Q: What does HSE give for As4 Ga1 In3 (P-4m2)?
A: The volume is 27 Å³ per atom.

Q: What does MS1 give for Ir3 Mn1 (P4/mmm) (under biaxial strain of +0.75% in the (110) plane) (remark: not the ground state)?
A: The net moment is 0.0 μB per atom.

Q: What does rev-vdW-DF2 give for Cd3 Mg2 S1 Te4 (R3m)?
A: The energy of formation is -0.7 eV per atom.

Q: What does HSE give for Cd1 F6 In2 Mn1 (Fm-3m) (constrained to the In2MnZnF6 lattice)?
A: The net moment is 0.5 μB per atom.